1. EtSH adsorbed on α-cristobalite SiO2(101) with 4.9 Si-H per nm², adsorbed without dissociation, 0.61/nm²: r2SCAN+rVV10 shortest adsorbate-surface H(ads)···Si(surf) contact (non-bonded) 3.02 Å